DFT results

* O6Sr2TiZr [P4/mmm], with the lattice vectors of Sr2HfZrO6: GGA-PBEsol (remark: doubtful) electron band mass 0.69 mₑ
* As2PbSi [R3m], at a pressure of 3 GPa: r²SCAN+D3(BJ) relative change in volume ΔV/V0 -8.954 %
* Ba2InO6V [P-3m1]: r²SCAN maximum local spin moment 0.000 μB
* BiNbSe4 [Cm]: GGA-PBE D_calc 6.041 g/cc, nearest-neighbor distance averaged over all atoms 2.636 Å, unit-cell parameter a 13.63 Å, length of lattice vector b 3.674 Å, cell parameter along the c axis 6.854 Å, ∠(a, c) of the conventional cell 98.32 °
* Cu6LuY [R-3m]: MACE-MPA-0 (machine-learned potential) softest optical mode frequency at q = 0 (negative if unstable) 57.70 cm⁻¹
* Ir3Ta [Pm-3m], with the lattice vectors of HfIr3: revPBE near-Fermi-level density of states (DOS, window half-width ≈ 0.2 eV) 0.380 states/eV per atom, average band velocity magnitude at EF 5.819 10⁵ m/s
* GeSiSn2 [Pmm2]: r²SCAN near-Fermi-level density of states (DOS, window half-width ≈ 0.2 eV) 0.035 states/eV per atom
* PbSe [Cmcm]: HSE06 (remark: doubtful) computed minimum vertical band gap 1.313 eV; vs experiment: PbSe (rocksalt, Fm-3m): smallest direct gap 0.29 eV (300 K)
* MnSe2TaTe2 [P-6m2]: rVV10 (remark: not the ground state) atomic volume 24.5 A^3/atom
* GaIn3P4 [Cm]: PET-OMat-S (machine-learned potential) (remark: without LO-TO splitting) highest phonon wavenumber at q = 0 (without LO–TO splitting) 338 cm⁻¹
* BaSnTe2 [R-3m]: MACE-MPA-0 (machine-learned potential) compression modulus 33 GPa
* WHfS4, sheet: r²SCAN vacuum work function 6.18 eV
* PbGe2SiO8 [P2]: SevenNet-l3i5 (machine-learned potential) atomic volume 10.2 A^3/atom
* Br4Ge [P21/c], ε_biax = +1.5% in the (001) plane: CHGNet 0.3.0+D3(BJ) (machine-learned potential) strain energy per atom 0.472 meV/atom, avg. in-plane stress (+ = tension) 0.157 GPa
* L12 MnPt3 [Pm-3m], at 12 GPa: r²SCAN near-Fermi-level density of states (DOS, window half-width ≈ 0.2 eV) 0.662 states/eV per atom, average band velocity magnitude at EF 5.004 10⁵ m/s, near-EF spin polarization 23.68 %, maximum local spin moment 3.985 μB; vs experiment: MnPt3 (Cu3Au type, Pm-3m) at ambient pressure: ordered moment 3.6 μB (for Mn, 77 K, atomically ordered)
* B5InN3P3 [P3m1]: rev-vdW-DF2 atomic volume 10.2 A^3/atom